DFT results

transition-state theory on r²SCAN+rVV10 gives the reaction Si-O + HBr → Si-Br + H-O of one molecule with one Si-O bond in borophosphosilicate glass with three B and two P to 14 Si (modelled as Si28B6P4O75) (at one 1.62 Å bond picked as typical, with the attacked Si bonded to 4 O, and the leaving O to 2 Si at an angle of 142° to the bond) (remark: not checked against measurements; the glass is a bond-switching model; rough, as the saddle's unstable mode wasn't resolved; the attacked bond doesn't fully break; no tunnelling or back reaction) a log10 of the prefactor in s⁻¹ (including the zero-point term, 900 °C) of 11.9. transition-state theory on r²SCAN+rVV10 gives the reaction Ge-Ge + H2 → Ge-H + H-Ge of one molecule with one Ge-Ge bond in GeSe (amorphous) (at one 2.7 Å bond picked for a low transition state, with the attacked Ge bonded to 3 Se and 1 Ge, and the leaving Ge to 2 Se and 2 Ge at angles of 101°, 113° and 127° to the bond) (remark: not checked against measurements; a learned potential made the glass; other bonds change too; no tunnelling or back reaction) a log10 of the prefactor in s⁻¹ (including the zero-point term, 900 °C) of 13.4. transition-state theory on r²SCAN+rVV10 gives the reaction Si-H + H2S → Si-SH + H2 of one molecule with one Si-H bond in hydrogenated amorphous SiC with 42 atomic percent hydrogen (simulated as Si40C44H60) (at one 1.49 Å bond picked as typical, with the attacked Si bonded to 2 H and 2 C, and the leaving H to 1 Si) (remark: not checked against measurements; the glass is a bond-switching model; no tunnelling or back reaction) a log10 of the prefactor in s⁻¹ (including the zero-point term, 25 °C) of 14.0, a log10 of the rate constant in s⁻¹ (once the molecule is beside the bond, 400 °C) of -2.7, a log10 of the rate per bond in s⁻¹ (in equilibrium with the gas at 1 bar, 400 °C) of -13.2, a log10 of the prefactor in s⁻¹ (including the zero-point term, 400 °C) of 13.0, a log10 of the rate constant in s⁻¹ (once the molecule is beside the bond, 900 °C) of 3.7 and a log10 of the rate per bond in s⁻¹ (in equilibrium with the gas at 1 bar, 900 °C) of -5.4. transition-state theory on r²SCAN+rVV10 predicts that the reaction Ge-S + H2 → Ge-H + H-S of one molecule with one Ge-S bond in GeS2 (amorphous) (at one 2.14 Å bond picked for a low product, with the attacked Ge bonded to 3 S, and the leaving S to 2 Ge at an angle of 104° to the bond) (remark: not checked against measurements; a learned potential made the glass; the attacked bond doesn't fully break; no tunnelling or back reaction) has a log10 of the prefactor in s⁻¹ (including the zero-point term, 25 °C) of 9.7, a log10 of the rate constant in s⁻¹ (once the molecule is beside the bond, 400 °C) of -0.1, a log10 of the rate per bond in s⁻¹ (in equilibrium with the gas at 1 bar, 400 °C) of -1.9, a log10 of the prefactor in s⁻¹ (including the zero-point term, 400 °C) of 9.2, a log10 of the rate constant in s⁻¹ (once the molecule is beside the bond, 900 °C) of 3.6 and a log10 of the rate per bond in s⁻¹ (in equilibrium with the gas at 1 bar, 900 °C) of 1.8. transition-state theory on r²SCAN+rVV10 gives the reaction In-O + NH3 → In-NH2 + H-O of one molecule with one In-O bond in amorphous InGaZnO4 (at one 2.12 Å bond picked for a low transition state, with the attacked In bonded to 6 O, and the leaving O to 1 Zn and 2 In at angles of 116° and 138° to the bond) (remark: not checked against measurements; a learned potential made the glass; other bonds change too; includes the molecule's move from another atom, where it may react more easily; no tunnelling or back reaction) a log10 of the prefactor in s⁻¹ (including the zero-point term, 25 °C) of 14.6, a log10 of the prefactor in s⁻¹ (including the zero-point term, 400 °C) of 13.7 and a log10 of the prefactor in s⁻¹ (including the zero-point term, 900 °C) of 13.5. transition-state theory on r²SCAN+rVV10 predicts that the reaction Si-H + HCl → Si-Cl + H2 of one molecule with one Si-H bond in amorphous SiCN:H dielectric whose H atomic fraction is 21% (represented by Si46N32C26H28) (at one 1.5 Å bond picked as typical, with the attacked Si bonded to H at 1.50, C at 1.82, C at 1.84 and C at 1.88 Å, and the leaving H to 1 Si) (remark: not checked against measurements; the glass is a bond-switching model; other bonds change too; no tunnelling or back reaction) has a log10 of the prefactor in s⁻¹ (including the zero-point term, 25 °C) of 14.0, a log10 of the prefactor in s⁻¹ (including the zero-point term, 400 °C) of 13.5 and a log10 of the prefactor in s⁻¹ (including the zero-point term, 900 °C) of 13.4. transition-state theory on r²SCAN+rVV10 gives the reaction Si-C + CH3OH → Si-OCH3 + H-C of one molecule with one Si-C bond in organosilicate glass (SiCOH) with 25% of its bridges as Si-CH2-Si (Si32C16O48H32 model) (at one 1.86 Å bond picked as typical, with the attacked Si bonded to 2 O and 2 C, and the leaving C to 2 H and 2 Si at angles of 108°, 110° and 118° to the bond) (remark: not checked against measurements; the glass is a bond-switching model; no tunnelling or back reaction) a log10 of the prefactor in s⁻¹ (including the zero-point term, 900 °C) of 11.7. transition-state theory on r²SCAN+rVV10 gives the reaction Si-O + NH3 → Si-NH2 + H-O of one molecule with one Si-O bond in amorphous Hf2Si2O5N2 (at one 1.65 Å bond picked as typical, with the attacked Si bonded to 2 O and 2 N, and the leaving O to 1 Si and 2 Hf at angles of 85° and 133° to the bond) (remark: not checked against measurements; a learned potential made the glass; other bonds change too; the highest of 2 saddles; includes the molecule's move from another atom, where it may react more easily; a higher saddle may lie on the way; no tunnelling or back reaction) a log10 of the prefactor in s⁻¹ (including the zero-point term, 25 °C) of 14.6, a log10 of the prefactor in s⁻¹ (including the zero-point term, 400 °C) of 13.8 and a log10 of the prefactor in s⁻¹ (including the zero-point term, 900 °C) of 13.6. transition-state theory on r²SCAN+rVV10 gives the reaction Hf-O + H2S → Hf-SH + H-O of one molecule with one Hf-O bond in amorphous HfSiO4 (at one 2.02 Å bond picked as typical, with the attacked Hf bonded to 6 O, and the leaving O to 3 Hf at angles of 113° and 147° to the bond) (remark: not checked against measurements; a learned potential made the glass; other bonds change too; includes the molecule's move from another atom, where it may react more easily; the attacked bond doesn't fully break; no tunnelling or back reaction) a log10 of the prefactor in s⁻¹ (including the zero-point term, 25 °C) of 13.9, a log10 of the prefactor in s⁻¹ (including the zero-point term, 400 °C) of 13.4 and a log10 of the prefactor in s⁻¹ (including the zero-point term, 900 °C) of 13.2. transition-state theory on r²SCAN+rVV10 gives the reaction Si-OH + H2S → Si-SH + H2O of one molecule with one Si-OH bond in amorphous SiO2 with one OH group per six Si atoms (Si36O75H6 model) (at one 1.61 Å bond picked as typical, with the attacked Si bonded to 4 O, and the leaving O to 1 H and 1 Si at an angle of 117° to the bond) (remark: not checked against measurements; the glass is a bond-switching model; the highest of 2 saddles; a higher saddle may lie on the way; no tunnelling or back reaction) a log10 of the prefactor in s⁻¹ (including the zero-point term, 25 °C) of 11.3, a log10 of the rate constant in s⁻¹ (once the molecule is beside the bond, 400 °C) of -1.9, a log10 of the rate per bond in s⁻¹ (in equilibrium with the gas at 1 bar, 400 °C) of -8.1, a log10 of the prefactor in s⁻¹ (including the zero-point term, 400 °C) of 11.8, a log10 of the rate constant in s⁻¹ (once the molecule is beside the bond, 900 °C) of 4.1 and a log10 of the rate per bond in s⁻¹ (in equilibrium with the gas at 1 bar, 900 °C) of -2.4. transition-state theory on r²SCAN+rVV10 gives the reaction Si-N + CH3OH → Si-OCH3 + H-N of one molecule with one Si-N bond in amorphous Si2N2O (at one 1.75 Å bond picked as typical, with the attacked Si bonded to 1 O and 3 N, and the leaving N to 3 Si at angles of 87° and 134° to the bond) (remark: not checked against measurements; a learned potential made the glass; other bonds change too; includes the molecule's move from another atom, where it may react more easily; the attacked bond doesn't fully break; no tunnelling or back reaction) a log10 of the prefactor in s⁻¹ (including the zero-point term, 25 °C) of 15.1, a log10 of the rate constant in s⁻¹ (once the molecule is beside the bond, 400 °C) of -12.6, a log10 of the prefactor in s⁻¹ (including the zero-point term, 400 °C) of 13.8, a log10 of the rate constant in s⁻¹ (once the molecule is beside the bond, 900 °C) of -1.7 and a log10 of the prefactor in s⁻¹ (including the zero-point term, 900 °C) of 13.4. transition-state theory on r²SCAN+rVV10 predicts that the reaction Si-F + H2S → Si-SH + HF of one molecule with one Si-F bond in 7 at.% F-doped silica glass (SiOF) modeled as Si36F8O68 (at one 1.58 Å bond picked for a low transition state and for a low product, with the attacked Si bonded to 1 F and 3 O, and the leaving F to 1 Si) (remark: not checked against measurements; the glass is a bond-switching model; no tunnelling or back reaction) has a log10 of the prefactor in s⁻¹ (including the zero-point term, 900 °C) of 11.1. transition-state theory on r²SCAN+rVV10 gives the reaction Si-O + H2 → Si-H + H-O of one molecule with one Si-O bond in amorphous SiOₓ with x = 1.75 (modelled as Si40O70) (at one 1.65 Å bond picked for a low transition state, with the attacked Si bonded to 3 O and 1 Si, and the leaving O to 2 Si at an angle of 135° to the bond) (remark: not checked against measurements; the glass is a bond-switching model; no tunnelling or back reaction) a log10 of the prefactor in s⁻¹ (including the zero-point term, 900 °C) of 10.2. transition-state theory on r²SCAN+rVV10 predicts that the reaction Mg-O + HF → Mg-F + H-O of one molecule with one Mg-O bond in MgAl2O4 (amorphous) (at one 2.01 Å bond picked for a low transition state, with the attacked Mg bonded to 5 O, and the leaving O to 2 Al and 1 Mg at angles of 98° and 151° to the bond) (remark: not checked against measurements; a learned potential made the glass; other bonds change too; includes the molecule's move from another atom, where it may react more easily; the attacked bond doesn't fully break; no tunnelling or back reaction) has a log10 of the prefactor in s⁻¹ (including the zero-point term, 25 °C) of 12.6, a log10 of the prefactor in s⁻¹ (including the zero-point term, 400 °C) of 12.6 and a log10 of the prefactor in s⁻¹ (including the zero-point term, 900 °C) of 12.6. transition-state theory on r²SCAN+rVV10 predicts that the reaction Si-CH3 + HBr → Si-Br + CH4 of one molecule with one Si-CH3 bond in porous organosilicate glass (SiCOH) with two methyl groups to three Si (modelled as Si27C18O45H54) (at one 1.84 Å bond picked as typical, with the attacked Si bonded to 3 O and 1 C, and the leaving C to 3 H and 1 Si at angles of 110°, 111° and 112° to the bond) (remark: not checked against measurements; the glass is a bond-switching model; no tunnelling or back reaction) has a log10 of the prefactor in s⁻¹ (including the zero-point term, 900 °C) of 12.3. transition-state theory on r²SCAN+rVV10 gives the reaction Ti-O + CH3OH → Ti-OCH3 + H-O of one molecule with one Ti-O bond in amorphous TiO2 (at one 1.93 Å bond picked for a low product, with the attacked Ti bonded to 5 O, and the leaving O to 2 Ti at an angle of 155° to the bond) (remark: not checked against measurements; a learned potential made the glass; other bonds change too; the attacked bond doesn't fully break; no tunnelling or back reaction) a log10 of the prefactor in s⁻¹ (including the zero-point term, 25 °C) of 14.9, a log10 of the prefactor in s⁻¹ (including the zero-point term, 400 °C) of 13.8 and a log10 of the prefactor in s⁻¹ (including the zero-point term, 900 °C) of 13.4.